First-principles data

Q: What does harmonic transition-state theory on optB88-vdW//rev-vdW-DF2 give for the acac-release step BHOC(CH₃)(CHC(CH₃)(O))* ⟶ acac* + BH* at the Ru(101̄1) surface (acac: acetylacetonate) (remark: the same calculation in rev-vdW-DF2 missed its lab check on barriers; a lower path, on which other bonds change too, may exist; the barrier may be too low, as DFT didn't follow the whole path)?
A: The log10(kf/s⁻¹) at 200 °C is 2.3, the log10(kf/s⁻¹) at 300 °C is 4.2, the log10(kf/s⁻¹) at 400 °C is 5.6 and the log10 kb (s⁻¹ per site, unit coverages) at 300 °C is 0.7.

Task: estimate the harmonic transition-state theory on rev-vdW-DF2 result for the bond scission of adsorbed CH₂CHCHCH₂ that gives CH₂CHCCH₂* and H* on rhodium (211) (remark: this method missed its lab check on barriers).
Answer: log10(kf/s⁻¹) at 200 °C 3.7, log10(kf/s⁻¹) at 300 °C 5.2, log10(kf/s⁻¹) at 400 °C 6.3, log10 kb (s⁻¹ per site, unit coverages) at 300 °C 8.4 and log10 of the reaction probability per incident gas molecule at 300 °C 0.0